Calculated properties

r2SCAN with a full core hole run on gallium zinc oxide (amorphous, 5 Ga per 1 Zn), random O atom, pristine structure (remark: such values missed their lab check; a learned potential made the glass) finished: 26-site mean of the normalised first moment M1/M0 of the O K-edge XAS for absorbers bonded to 3 Ga (528–548 eV integration window, 1 eV broadening, calibrated against the measured ZnO peak) = 538.91 eV, mean O K-edge absorption centroid energy of the 6 O atoms bonded to 3 Ga and 1 Zn (window 528–548 eV, broadening 1 eV, energy scale calibrated to the measured peak of ZnO) = 538.99 eV
r2SCAN with half a core hole run on amorphous InGaZnO4 of low density (5.53 g/cm³), hydroxyl's O at interstitial H (charge +1) (remark: such values missed their lab check; a learned potential made the glass; some sites aren't minima in HSE06; some sites include a lasting rearrangement of the glass) finished: mean O K-edge absorption centroid energy of the 4 O atoms bonded to 1 In and 1 Ga (window 528–548 eV, broadening 1 eV, energy scale calibrated to the measured peak of ZnO) = 540.18 eV, centre of gravity of the oxygen K-edge absorption spectrum over 528–548 eV, with 1 eV broadening and calibration to the measured peak of ZnO, averaged across the 3 sites with 1 In, 1 Ga and 1 Zn as bonded neighbours = 540.27 eV, site-averaged O K-edge onset shift ΔE_onset (37 sites, relative to the same atom in the defect-free cell) = 2.02 eV, change in onset energy of an atom's O K-edge absorption on introducing the defect, lowest of 37 sites = 1.21 eV, shift of the O K-edge absorption threshold with respect to the same atom in the absence of the defect, maximum across 37 sites = 2.93 eV, O K-edge NEXAFS onset shift scatter (1σ, N = 37 sites) = 0.41 eV